Computed values

## C40 TaGe2
DFT-PBE results
average DOS within approximately ±0.2 eV of the Fermi level: 0.375 states/eV per atom

## Ac, slab cut parallel to the (110) plane, thickness of about 10 Å, with substitution of the outermost Ac by La
DFT-PBEsol results
average DOS within approximately ±0.2 eV of the Fermi level: 1.919 states/eV per atom

## titanium tin selenide TiSnSe4 in C2/m, monoclinic, free-standing 2D crystal, 2L
DFT (LDA) results
average DOS within approximately ±0.2 eV of the Fermi level: 0.221 states/eV per atom

## vanadium silicide VSi2, slab cut parallel to the (0001) plane, ~8 Å thick
DFT (LDA) results
average DOS within approximately ±0.2 eV of the Fermi level: 0.905 states/eV per atom
spin polarisation near the Fermi level: -0.94 %
largest local magnetic moment (spin contribution): 0.396 Bohr magnetons

## manganese nickel phosphide MnNiP in Pnma, orthorhombic, (010) facet, d_slab = 6.9 Å
DFT-PBE results
average DOS within approximately ±0.2 eV of the Fermi level: 0.802 states/eV per atom
spin polarisation near the Fermi level: -19.46 %
largest local magnetic moment (spin contribution): 3.325 Bohr magnetons

## SnSTe in P3m1, trigonal, free-standing 2D crystal, 3L
r²SCAN+D3(BJ) results
average DOS within approximately ±0.2 eV of the Fermi level: 0.238 states/eV per atom

## Rh, slab cut parallel to the (110) plane, thickness of about 8 Å, with substitution of the outermost Rh by Cu
DFT (LDA) results
average DOS within approximately ±0.2 eV of the Fermi level: 1.411 states/eV per atom

## TiRh in R-3m
DFT-PBE results
average DOS within approximately ±0.2 eV of the Fermi level: 0.954 states/eV per atom
average band velocity magnitude at EF: 4.363 10⁵ m/s

## ordered Ta0.5Nb0.5As0.5P0.5(010) in Imm2, orthorhombic, d_slab = 5.1 Å
rev-vdW-DF2 results
average DOS within approximately ±0.2 eV of the Fermi level: 0.976 states/eV per atom

## ordered NiGe0.5Si0.5(100) in P2_1, monoclinic, d_slab = 13.6 Å
RPBE results
average DOS within approximately ±0.2 eV of the Fermi level: 0.377 states/eV per atom

## AuCuIn4 intermetallic in I422, tetragonal
vdW-DF-cx results
average DOS within approximately ±0.2 eV of the Fermi level: 0.367 states/eV per atom

## TaSiC2(11-20) in R3m, rhombohedral, d_slab = 4.8 Å
DFT-PBEsol results
average DOS within approximately ±0.2 eV of the Fermi level: 0.291 states/eV per atom

## Li3LaBi2 intermetallic, slab cut parallel to the (10-10) plane, thickness of about 12 Å, with substitution of the outermost Li by In
DFT-PBEsol results
average DOS within approximately ±0.2 eV of the Fermi level: 0.358 states/eV per atom

## CdI2-type FeI2, free-standing 2D crystal, 1 monolayer
rev-vdW-DF2 results
average DOS within approximately ±0.2 eV of the Fermi level: 1.105 states/eV per atom
spin polarisation near the Fermi level: -96.69 %
largest local magnetic moment (spin contribution): 3.362 Bohr magnetons

## β-FeB(001) in Pnma, orthorhombic, d_slab = 5.9 Å
DFT-PBEsol results
average DOS within approximately ±0.2 eV of the Fermi level: 0.606 states/eV per atom
spin polarisation near the Fermi level: -50.20 %
largest local magnetic moment (spin contribution): 1.944 Bohr magnetons

## TiOBr in Pmmn, orthorhombic, free-standing 2D crystal, 2L
PBE+D3(BJ) results
average DOS within approximately ±0.2 eV of the Fermi level: 0.522 states/eV per atom

## MoCrSi2 in P21, (001) surface, 9.4 Å film
DFT-PBEsol results
average DOS within approximately ±0.2 eV of the Fermi level: 0.777 states/eV per atom

## tetrataenite (FeNi), (110) facet, d_slab = 3.5 Å
DFT-PBEsol results
average DOS within approximately ±0.2 eV of the Fermi level: 0.984 states/eV per atom
spin polarisation near the Fermi level: -65.17 %
largest local magnetic moment (spin contribution): 2.818 Bohr magnetons

## Ta2NbP3 in P-62m, (10-10) surface, 14.8 Å film
DFT-r2SCAN results
average DOS within approximately ±0.2 eV of the Fermi level: 0.307 states/eV per atom

## zirconium silver zinc carbide ZrAgZnC2 in I-4m2, tetragonal, (100) facet, d_slab = 8.1 Å
DFT-PBE results
average DOS within approximately ±0.2 eV of the Fermi level: 0.297 states/eV per atom

## tantalum tungsten silicide TaW2Si6 in C2/m, monoclinic, (100) facet, d_slab = 15.8 Å
r²SCAN+SOC results
average DOS within approximately ±0.2 eV of the Fermi level: 0.380 states/eV per atom

## nickel silicide NiSi, slab cut parallel to the (001) plane, thickness of about 11 Å, with substitution of the outermost Ni by Ti
DFT-r2SCAN results
average DOS within approximately ±0.2 eV of the Fermi level: 0.506 states/eV per atom

## titanium silicide TiSi, slab cut parallel to the (100) plane, thickness of about 7 Å, with substitution of the outermost Ti by Hf
DFT-r2SCAN results
average DOS within approximately ±0.2 eV of the Fermi level: 0.451 states/eV per atom

## rock-salt HfN in Fm-3m
DFT-PBEsol results
average DOS within approximately ±0.2 eV of the Fermi level: 0.309 states/eV per atom
average band velocity magnitude at EF: 10.82 10⁵ m/s